First-principles data

La4Ga2O (space group I4/mmm) / BLYP / cell volume per atom: 29.3 Å^3/atom